DFT results

molybdenite (molybdenum(IV) sulfide) (P63/mmc, #194), nearest-neighbor C_S–P_S pair, 2H polytype, at the measured lattice, charge -1, C3v symmetry by RPBE => interatomic distance d_C–Mo from the defect C, averaged over 3 adjacent Mo atoms 2.018 angstrom, P-C bond distance at the defect site 2.135 angstrom